Simulation summary

Q: What does PBEsol give for α-Cu3V2O8 [P-1]?
A: The electronic density of states near the Fermi level (within about 0.4 eV) is 0.320 states/eV per atom, the DOS spin polarization near E$_F$ is -37.36 % and the largest atomic spin magnetic moment is 0.505 μ_B.

Q: What does HISS give for trigonal HfZrC$_2$ [P-3m1]?
A: The electronic density of states near the Fermi level (within about 0.4 eV) is 0.095 states/eV per atom.

Task: estimate the HSE06 result for Au$_\text{Zn}$ (site 2 of 3) in orthorhombic BaZn$_5$ [Cmcm] (substituted fraction x = 1/20).
Answer: electronic density of states near the Fermi level (within about 0.4 eV) 0.362 states/eV per atom

Q: What does r²SCAN give for neutral Mg$_\text{In}$ in rhombohedral MgPd$_3$In$_3$ [R-3m] (supercell size: 28 atoms)?
A: The electronic density of states near the Fermi level (within about 0.4 eV) is 0.374 states/eV per atom.

Task: estimate the HISS result for Cu$_\text{Al}$ in purple plague (AuAl$_2$) (substituted fraction x = 1/32) (remark: doubtful).
Answer: electronic density of states near the Fermi level (within about 0.4 eV) 0.297 states/eV per atom

Q: What does PBEsol give for Pd$_\text{Cu}$ (site 1 of 4) in orthorhombic PtAg$_3$Cu$_4$ [Pmm2] (6.25% Pd doping)?
A: The electronic density of states near the Fermi level (within about 0.4 eV) is 0.305 states/eV per atom.

Q: What does r²SCAN give for hexagonal SrAuP [P-6m2]?
A: The electronic density of states near the Fermi level (within about 0.4 eV) is 0.217 states/eV per atom.

Q: What does PBEsol give for neutral v$_\text{Y}$ (next to 3 Te) in orthorhombic Y$_7$Au$_2$Te$_2$ [Imm2] (supercell size: 33 atoms)?
A: The electronic density of states near the Fermi level (within about 0.4 eV) is 1.011 states/eV per atom.

Task: estimate the HSE06 result for orthorhombic BaSrCd$_2$Hg$_2$ [Imm2].
Answer: electronic density of states near the Fermi level (within about 0.4 eV) 0.600 states/eV per atom

Task: estimate the HSE06 result for ScHfRuCo [F-43m] (remark: doubtful: the cells may be in different spin or electronic states, so their differences needn't come from the stated change).
Answer: electronic density of states near the Fermi level (within about 0.4 eV) 0.266 states/eV per atom

Q: What does PBEsol give for neutral v$_\text{Se}$ (3-fold site) in rhombohedral CrSn$_4$Se$_8$ [R-3m] (supercell size: 26 atoms)?
A: The electronic density of states near the Fermi level (within about 0.4 eV) is 0.263 states/eV per atom, the DOS spin polarization near E$_F$ is 14.61 %, the net spin magnetic moment per cell is 4.133 μ_B and the largest atomic spin magnetic moment is 2.459 μ_B.

Task: estimate the BEEF-vdW result for V substituting for Mo (next to 2 Mo and 6 Ta) in Ta3Mo5 [P4/mmm] (1 in 20).
Answer: electronic density of states near the Fermi level (within about 0.4 eV) 0.635 states/eV per atom